According to DD-RSH-CAM, Al₂S₃ in C2/m, no. 12 has a computed band gap by DD-RSH-CAM of 3.13 eV. Experiment gives Al2S3 (wurtzite) a band gap of 4.1 eV (298 K).
At the DD-RSH-CAM level, BaPbAl4O2(BO3)4 in P-1 shows a computed band gap by DD-RSH-CAM of 7.42 eV.
At the DD-RSH-CAM level, SnPb₇Cs₈O₁₂ in P1, no. 1 shows a computed band gap by DD-RSH-CAM of 4.25 eV.
At the DD-RSH-CAM level, β-Ge₃N₄ shows a computed band gap by DD-RSH-CAM of 4.47 eV.